gas-phase reaction Ge(NH2)2(NMe2)2 → Ge(NH2)2(NMe2) + NMe2
functional: ωB97M-V//PBE0-D3(BJ)
remark: not checked against measurements
bond dissociation enthalpy at 298 K: 306.4 kJ/mol
Gibbs energy of reaction at 298 K and 1 bar: 245 kJ/mol
Gibbs energy of reaction at 500 K and 1 bar: 202 kJ/mol
Gibbs energy of reaction at 700 K and 1 bar: 161 kJ/mol

gas-phase reaction SeMe(NiPr2) → SeMe + NiPr2
functional: CCSD(T)//PBE0-D3(BJ)
remark: not checked against measurements
bond dissociation enthalpy at 298 K: 197.7 kJ/mol

gas-phase reaction SbH2(vinyl) → SbH2 + vinyl
functional: r2SCAN-D4//PBE0-D3(BJ)
remark: not checked against measurements
bond dissociation enthalpy at 298 K: 247.3 kJ/mol

gas-phase reaction ZrF3(OH) → ZrF2(OH) + F
functional: ωB97M(2)//PBE0-D3(BJ)
remark: not checked against measurements
bond dissociation enthalpy at 298 K: 647.2 kJ/mol

gas-phase reaction Ir(MeCp)(chd) → Ir(MeCp) + chd, chd: 1,3-cyclohexadiene
functional: ωB97M(2)//PBE0-D3(BJ)
remark: not checked against measurements
bond dissociation enthalpy at 298 K: 500.8 kJ/mol

gas-phase reaction Pt(CO)4 → Pt(CO)3 + CO
functional: ωB97M(2)//PBE0-D3(BJ)
remark: not checked against measurements
bond dissociation enthalpy at 298 K: 59.9 kJ/mol

gas-phase reaction Sb(vinyl)3 → Sb(vinyl)2 + vinyl
functional: r2SCAN-D4//PBE0-D3(BJ)
remark: not checked against measurements
bond dissociation enthalpy at 298 K: 236.4 kJ/mol

gas-phase reaction Ti(NMe2)3(OtBu) → Ti(NMe2)2(OtBu) + NMe2
functional: r2SCAN-D4//PBE0-D3(BJ)
remark: not checked against measurements
bond dissociation enthalpy at 298 K: 318.4 kJ/mol

gas-phase reaction MgCl(OH) → MgCl + OH
functional: ωB97M(2)//PBE0-D3(BJ)
remark: not checked against measurements
bond dissociation enthalpy at 298 K: 438.7 kJ/mol

gas-phase reaction ZrCl2(OH)2 → ZrCl2(OH) + OH
functional: PBE0-D3(BJ)
remark: not checked against measurements
bond dissociation enthalpy at 298 K: 510.7 kJ/mol
reaction entropy at 298 K and 1 bar: 145 J/(mol K)

gas-phase reaction AlBr3(NH2Me) → AlBr3 + MeNH2
functional: ωB97M(2)//PBE0-D3(BJ)
remark: this method missed its lab check
bond dissociation enthalpy at 298 K: 170.6 kJ/mol

the gas-phase reaction YCl2(NHtBu) → YCl2 + NHtBu
functional: CCSD(T)//PBE0-D3(BJ)
remark: not checked against measurements
bond dissociation enthalpy at 298 K: 403.7 kJ/mol

gas-phase reaction InCl2(acac) → InCl(acac) + Cl, acac: acetylacetonato
functional: r2SCAN-D4//PBE0-D3(BJ)
remark: not checked against measurements
bond dissociation enthalpy at 298 K: 382.2 kJ/mol

gas-phase reaction WI → W + I
functional: CCSD(T)//PBE0-D3(BJ)
remark: a ground state's spin is unsure
bond dissociation enthalpy at 298 K: 275.6 kJ/mol

the gas-phase reaction Ni(MeCp)(allyl) → Ni(MeCp) + allyl
functional: r2SCAN-D4//PBE0-D3(BJ)
remark: not checked against measurements
bond dissociation enthalpy at 298 K: 352.1 kJ/mol

gas-phase reaction TeH(nPr) → TeH + nPr
functional: ωB97M-V//PBE0-D3(BJ)
remark: spin-orbit coupling is treated only roughly
bond dissociation enthalpy at 298 K: 210.0 kJ/mol
Gibbs energy of reaction at 298 K and 1 bar: 163 kJ/mol
Gibbs energy of reaction at 500 K and 1 bar: 131 kJ/mol
Gibbs energy of reaction at 700 K and 1 bar: 99 kJ/mol